Simulation summary

[r2SCAN+rVV10] Mg2HgTe3 in Cmc21: modulus of rigidity = 13 GPa, elastic modulus = 34 GPa